Computed values

At the ωB97M-V/SMD//B3LYP-D4 with 12 explicit outer waters and a learned potential's vibrations level, the aqueous conversion of [Ga(H2NSO3)(H2O)5]²⁺ (octahedral, singlet, ligand bound by 1 sulfuryl O) to [Ga(H2NSO3)(H2O)5]²⁺ (octahedral, singlet, ligand bound by 1 amide N) (ligand, in any protonation state: sulfamate) (remark: not checked against measurements; unsure by about 10 kJ/mol) shows a standard Gibbs free energy change at 25 °C of 2.0 kJ/mol. At the ωB97M-V/SMD//B3LYP-D4 with no outer waters level, the aqueous conversion of [Cu(C5H7O2)(OH)]⁻ (T-shaped, singlet, ligand bound by 2 carbonyl O) to [Cu(C5H7O2)(OH)]⁻ (linear, singlet, ligand bound by 1 C) (ligand, in any protonation state: acetylacetonate) (remark: not checked against measurements) shows a standard Gibbs free energy change at 25 °C of 0.7 kJ/mol. At the ωB97M-V/SMD//B3LYP-D4 with no outer waters level, the aqueous conversion of [Si(C6H4NO2)(OH)4]⁻ (octahedral, singlet, ligand bound by 1 carboxyl O and 1 ring N) to [SiO(C6H4NO2)(OH)2]⁻ (tetrahedral, singlet, ligand bound by 1 carboxyl O) (balanced by liquid water; ligand, in any protonation state: picolinate) (remark: not checked against measurements) shows a standard Gibbs free energy change at 25 °C of 4.5 kJ/mol. At the PBE0-D3(BJ)/SMD//B3LYP-D4 with no outer waters level, the aqueous conversion of [Cu(C3H4N2)(H2O)4]²⁺ (square pyramidal, doublet, ligand bound by 1 ring N, protonated at ring N) to [Cu(C3H4N2)(H2O)5]²⁺ (octahedral, doublet, ligand bound by 1 ring N, protonated at ring N) (balanced by liquid water; ligand, in any protonation state: imidazole) (remark: not checked against measurements) shows a standard Gibbs free energy change at 25 °C of 2.5 kJ/mol. At the ωB97M-V/SMD//B3LYP-D4 with no outer waters level, the aqueous conversion of [In(NH3)3(OH)(H2O)2]²⁺ (octahedral, singlet) to [In(NH3)3(OH)(H2O)]²⁺ (trigonal bipyramidal, singlet) (water in the balanced reaction taken as liquid) (remark: not checked against measurements) shows a standard Gibbs free energy change at 25 °C of 12.3 kJ/mol. According to PBE0-D3(BJ)/SMD//B3LYP-D4 with no outer waters, the aqueous conversion of [Co(OH)3(H2O)3] (octahedral, singlet) to [Co(OH)3(H2O)2] (trigonal bipyramidal, quintet) (water in the balanced reaction taken as liquid) (remark: not checked against measurements) has a standard Gibbs free energy change at 25 °C of -45.0 kJ/mol. According to r²SCAN-D4/SMD//B3LYP-D4 with no outer waters, the aqueous conversion of [Co(NH3)(OH)(H2O)4]⁺ (octahedral, quartet) to [Co(NH3)(OH)(H2O)3]⁺ (trigonal bipyramidal, quartet) (water in the balanced reaction taken as liquid) (remark: not checked against measurements; a structure keeps a stray imaginary mode) has a standard Gibbs free energy change at 25 °C of 2.5 kJ/mol. At the r²SCAN-D4/SMD//B3LYP-D4 with no outer waters level, the aqueous conversion of [Zr(HPO4)(OH)2(H2O)3] (pentagonal bipyramidal, singlet, ligand bound by 2 phosphoryl O, protonated at phosphoryl O) to [Zr(HPO4)(OH)2(H2O)3] (octahedral, singlet, ligand bound by 1 phosphoryl O, protonated at phosphoryl O) (ligand, in any protonation state: phosphate) (remark: not checked against measurements) shows a standard Gibbs free energy change at 25 °C of 5.2 kJ/mol. At the LC-ωPBE-D3(BJ)/SMD//B3LYP-D4 with no outer waters level, the aqueous conversion of [CeF3(H2O)5]⁺ (dodecahedral, singlet) to [CeF3(H2O)6]⁺ (tricapped trigonal prismatic, singlet) (water in the balanced reaction taken as liquid) (remark: not checked against measurements) shows a standard Gibbs free energy change at 25 °C of 24.7 kJ/mol. At the r²SCAN-D4/SMD//B3LYP-D4 with no outer waters level, the aqueous conversion of [Zr(CH3O3S)(OH)3(H2O)2] (distorted octahedral, singlet, ligand bound by 1 sulfuryl O) to [Zr(CH3O3S)(OH)3(H2O)3] (capped octahedral, singlet, ligand bound by 1 sulfuryl O) (balanced by liquid water; ligand, in any protonation state: methanesulfonate) (remark: not checked against measurements) shows a standard Gibbs free energy change at 25 °C of 21.6 kJ/mol. At the ωB97M-V/SMD//B3LYP-D4 with no outer waters level, the aqueous conversion of [In(C4H5O6)(H2O)5]²⁺ (octahedral, singlet, ligand bound by 1 carboxyl O, protonated at alcohol O ×2 and carboxyl O) to [In(C4H5O6)(H2O)4]²⁺ (octahedral, singlet, ligand bound by 1 alcohol OH and 1 carboxyl O, protonated at alcohol O, carboxyl O and coordinated alcohol O) (balanced by liquid water; ligand, in any protonation state: L-tartrate) (remark: not checked against measurements) shows a standard Gibbs free energy change at 25 °C of 3.6 kJ/mol. According to PBE0-D3(BJ)/SMD//B3LYP-D4 with no outer waters, the aqueous conversion of [Ta(C5HF6O2)(OH)4] (distorted octahedral, singlet, ligand bound by 2 carbonyl O) to [Ta(C5HF6O2)(OH)4(H2O)] (octahedral, singlet, ligand bound by 1 carbonyl O) (balanced by liquid water; ligand, in any protonation state: hexafluoroacetylacetonate) (remark: not checked against measurements) has a standard Gibbs free energy change at 25 °C of 24.0 kJ/mol.